Simulation summary

r2SCAN predicts that MgPdCuGa (F-43m, cubic) has a Drude plasma frequency of 8.33 eV, a root-mean-square Fermi velocity of 11.6 ×10⁵ m/s and a figure of merit ρ$_{0λ}$ of 8.25 ×10⁻¹⁶ Ω m².

r2SCAN predicts that the 119Sn Mössbauer resonance in In$_{4}$Ga$_{3}$Sn (Pc, monoclinic) has a Sn isomer shift relative to CaSnO$_{3}$ or SnO$_{2}$ of 2.56 mm/s, a ΔE$_{Q}$(Sn) of 0.23 mm/s, a V$_{zz}$(Sn) of -2.45 ×10²¹ V/m² and a η$_{Q}$(Sn) of 0.90.

GW (G0W0@r2SCAN) gives tetragonal tungsten trioxide (P4/ncc, tetragonal) a calculated energy gap of 2.43 eV. Experiment gives WO3 (P21/c) a band gap of 2.75 eV.

r2SCAN gives lithium aluminum disulfide (Pna2$_{1}$, orthorhombic) an electron band mass of 0.93 m_e.